Computed values

Q: What does PET-OMat-S (machine-learned potential) give for the (010) orthorhombic Ni5Pt6Co surface in Cmmm (17.1-Å-thick slab)?
A: The surface energy is 2.1 J/m².

Q: What does HISS give for the (010) orthorhombic CoNbB2 surface in Pnma (7.9-Å-thick slab) (remark: doubtful: it includes the strain energy of another functional's geometry)?
A: The surface energy is 3.7 J/m².

Q: What does hybrid DFT (HSE06) give for the (010) monoclinic Ru2Zr3Si4 surface in C2/m (4.0-Å-thick slab) (remark: doubtful: it includes the strain energy of another functional's geometry)?
A: The surface energy is 2.2 J/m².

Task: estimate the r²SCAN+SOC result for the (101) tetragonal Cu4Ta5Ge4 surface in I4/m (3.4-Å-thick slab) (remark: doubtful: it includes the strain energy of another functional's geometry).
Answer: surface energy 2.3 J/m²

Task: estimate the optB86b-vdW result for the (10-10) hexagonal RhSc6As2 surface in P-62m (19.0-Å-thick slab) (remark: doubtful: it includes the strain energy of another functional's geometry).
Answer: surface energy 1.1 J/m²

Task: estimate the hybrid DFT (HSE06) result for the (001) monoclinic NiAgO2 surface in C2/c (7.4-Å-thick slab) (remark: doubtful: it includes the strain energy of another functional's geometry).
Answer: surface energy 0.4 J/m²

Q: What does DFT (r2SCAN) give for the (001) orthorhombic MoSi2 surface in Pnma (8.4-Å-thick slab)?
A: The surface energy is 2.8 J/m².

Task: estimate the DFT (LDA) result for the (110) surface of MgHgTe2 in I-42d (13.7 Å film) (remark: doubtful: it includes the strain energy of another functional's geometry).
Answer: surface energy 0.3 J/m²

Task: estimate the DFT-PBEsol result for the (100) tetragonal Ga2Ru2Sc surface in P4/mbm (10.6-Å-thick slab).
Answer: surface energy 2.3 J/m²

Task: estimate the DFT (r2SCAN) result for the (100) orthorhombic InKSe surface in Cmcm (12.1-Å-thick slab).
Answer: surface energy 0.6 J/m²

Task: estimate the r²SCAN+SOC result for the (010) monoclinic PtNbGe surface in P21/m (3.9-Å-thick slab) (remark: doubtful: it includes the strain energy of another functional's geometry).
Answer: surface energy 1.7 J/m²

Task: estimate the DFT (r2SCAN) result for the (110) cubic GaInAgLa surface in F-43m (7.5-Å-thick slab).
Answer: surface energy 0.8 J/m²

Task: estimate the hybrid DFT (HSE06) result for the (10-10) hexagonal Cu3SrSi2 surface in P63/mmc (7.0-Å-thick slab) (remark: doubtful: it includes the strain energy of another functional's geometry).
Answer: surface energy 1.2 J/m²

Q: What does DFT-PBEsol give for the (11-20) hexagonal SnCsSb surface in P63mc (4.5-Å-thick slab)?
A: The surface energy is 0.3 J/m².

Task: estimate the LDA+SOC result for the (110) surface of PbPo in Fm-3m (9.3 Å film) (remark: doubtful: it includes the strain energy of another functional's geometry).
Answer: surface energy 0.3 J/m²

Task: estimate the DFT (r2SCAN) result for the (100) tetragonal ordered PbSe0.4Te0.6 surface in I4/mmm (4.5-Å-thick slab).
Answer: surface energy 0.2 J/m²